Simulation summary

O-site F dopant in amorphous InGaZnO (In/Ga/Zn = 2/3/1), E$_{F}$ − E$_{CBM}$ = 0, vs. ½F$_{2}$ and ½O$_{2}$ / HSE06 (remark: a learned potential made the glass; not checked against measurements) / standard deviation of the defect formation energy across sites (q = +1): 0.41 eV
an O vacancy in amorphous In-Sn oxide (In:Sn = 1:1), Fermi level at the conduction band minimum, against ½O2 / HSE06 (relaxed in HSE06) (remark: a learned potential made the glass; not checked against measurements) / standard deviation of the defect formation energy across sites (q = +2): 0.69 eV
amorphous indium gallium zinc oxide (In:Ga:Zn = 4:1:1 in atomic ratio) with interstitial hydrogen, electron chemical potential at the CBM, ½H$_{2}$ as the reservoir / r2SCAN (remark: a learned potential made the glass; not checked against measurements) / standard deviation of the defect formation energy across sites (q = +1): 0.22 eV